Calculated properties

aluminum nitride [P6_3mc], wurtzite phase, tensile loading in the [2-1-10] direction under 8 GPa constant confining pressure, remaining stresses relaxed, stress and strain measured from the hydrostatically compressed state by r2SCAN → Al-N bond length (most elongated bond of this type) under a tensile strain of 0% 1.865 angstrom, Al-N bond length (most elongated bond of this type) under a tensile strain of 1% 1.870 angstrom, Al-N bond length (most elongated bond of this type) under a tensile strain of 2.5% 1.877 angstrom, Al-N bond length (most elongated bond of this type) under a tensile strain of 5% 1.890 angstrom, Al-N bond length (most elongated bond of this type) under a tensile strain of 7.5% 1.903 angstrom, Al-N bond length (most elongated bond of this type) under a tensile strain of 10% 1.917 angstrom